* HfPbO<sub>4</sub> in I4<sub>1</sub>md: PET-MAD-S 1.6 (machine-learned potential) highest zone-centre vibration of the computed cell 758.1 cm⁻¹
* ordered AsSeI<sub>0.5</sub>Br<sub>0.5</sub> in Pm: LDA highest zone-centre vibration of the computed cell 257.1 cm⁻¹
* InPdF<sub>3</sub> in Pm-3m: SevenNet-0 (machine-learned potential) highest zone-centre vibration of the computed cell 309.7 cm⁻¹
* ScCuCo<sub>2</sub>C in P4/mmm: SevenNet-l3i5 (machine-learned potential) highest zone-centre vibration of the computed cell 604.5 cm⁻¹
* Na<sub>6</sub>AsPS<sub>8</sub> in Pm: r2SCAN highest zone-centre vibration of the computed cell 549.0 cm⁻¹, energy of mixing from Na3AsS4 and Na3PS4 in the Pmn21 structure 0.255 meV/atom
* CsYIn<sub>2</sub>Br<sub>6</sub> in R3: r2SCAN highest zone-centre vibration of the computed cell 177.5 cm⁻¹
* ZnGa<sub>3</sub>N<sub>4</sub> in P-43m: PET-OMAD-S (machine-learned potential) highest zone-centre vibration of the computed cell 656.9 cm⁻¹, energy of mixing from ZnN and GaN in the F-43m structure 15.14 meV/atom
* ordered SrBr<sub>0.75</sub>Cl<sub>1.25</sub> in Pm: r2SCAN highest zone-centre vibration of the computed cell 202.5 cm⁻¹, energy of mixing from SrBr2 and SrCl2 in the Pnma structure 9.225 meV/atom
* Bi<sub>2</sub>AsSe<sub>2</sub> in C2/m: LDA highest zone-centre vibration of the computed cell 243.3 cm⁻¹
* MoWO6 in P4/n: r2SCAN highest zone-centre vibration of the computed cell 1053 cm⁻¹
* CdCl<sub>2</sub> in R-3m: r2SCAN+D3(BJ) highest zone-centre vibration of the computed cell 243.6 cm⁻¹
* Fe<sub>2</sub>PdAl<sub>3</sub> in P-3m1: HISS (remark: doubtful: a missing or small moment may come from starting with too little spin, or none) highest zone-centre vibration of the computed cell 383.2 cm⁻¹
* ordered Ba<sub>0.5</sub>Sr<sub>0.5</sub>O<sub>4</sub> in C2: HSE06 highest zone-centre vibration of the computed cell 1337 cm⁻¹, energy of mixing from BaO4 and SrO4 in the C2/c structure 12.89 meV/atom
* ordered MgSbS<sub>2</sub>Br<sub>0.5</sub>Cl<sub>0.5</sub> in Cm: HSE06 highest zone-centre vibration of the computed cell 353.5 cm⁻¹, energy of mixing from MgSbS2Br and MgSbS2Cl in the C2/m structure -1.181 meV/atom
* Ga2Se3 in Cmc21: MACE-MPA-0+D3(BJ) (machine-learned potential) highest zone-centre vibration of the computed cell 260.3 cm⁻¹
* CrNb<sub>2</sub>CN<sub>2</sub> in Immm, +1.5% biaxial strain in the (010) plane: PET-OMat-S (machine-learned potential) highest zone-centre vibration of the computed cell 674.4 cm⁻¹, energy relative to the unstrained cell 6.693 meV/atom, mean in-plane stress, positive in tension 6.400 GPa